Calculated properties

| Formula | Case | Functional | Remark | Adiabatic ionization energy [eV] |
|---|---|---|---|---|
| gaseous GeCl3(OiPr) | name: trichloro(isopropoxy)germane | B2GP-PLYP-D3(BJ)//ωB97X-D3(BJ) | not checked against measurements; the ion is at best metastable | 9.91 |
| gaseous AlH2Et | name: ethyldihydridoaluminium | r²SCAN-D4//ωB97X-D3(BJ) | - | 8.66 |
| gaseous SiF3 | name: silicon trifluoride | PBE0-D3(BJ)//ωB97X-D3(BJ) | - | 9.24 |
| gaseous SiClBrI | name: bromochloroiodosilyl radical | CCSD(T)//ωB97X-D3(BJ) | - | 7.50 |